Simulation summary

Calculations on interstitial N in beta-Si$_3$N$_4$ (charge +2, spin 1/2, about Cs symmetry, nucleus: N with 1 N at 1.17 Å and 2 Si at 1.94 Å, part of the defect, 1.17 Å from the atom with the most spin) with HSE06 yield a net p spin on the atom (in its PAW sphere) of 0.063 electrons.
Calculations on a Co substitutional on Hf in monoclinic HfO$_2$ (charge +2, spin 3/2, about C1 symmetry, nucleus: O with 1 Co at 1.93 Å and 3 Hf at 2.22 to 2.67 Å, 1.93 Å from the atom with the most spin) with HSE06 (remark: a lower, rearranged state exists; the ground state is unsure) yield a net p spin on the atom (in its PAW sphere) of 0.105 electrons.
Calculations on a vacancy on the Zr sublattice in ZrHfO$_4$ (Pc) (polar orthorhombic phase, Hf and Zr in alternate (001) planes, charge -1, spin 1/2, about C1 symmetry, nucleus: O with 1 O at 1.32 Å and 1 Hf at 2.39 Å, part of the defect and with the most spin) with HSE06 (remark: the state is in doubt) yield a net p spin on the atom (in its PAW sphere) of 0.506 electrons.
With HSE06, we obtain for a complex of a Mg substitutional on Si and a C substitutional on O in quartz (SiO$_2$) (P3$_2$21) (charge -1, spin 1/2, about C1 symmetry, nucleus: O with 1 C at 1.40 Å and 1 Si at 1.60 Å, 1.4 Å from the atom with the most spin) a net p spin on the atom (in its PAW sphere) of 0.066 electrons.
With HSE06, we obtain for Cu on Al's site in alpha-Al2O3 (R-3c) (charge 0, spin 1, about C3 symmetry, nucleus: O with 3 Al at 1.84 to 1.95 Å and 1 Cu at 1.93 Å, 1.93 Å from the atom with the most spin, mean of 3 alike) a net p spin on the atom (in its PAW sphere) of 0.122 electrons.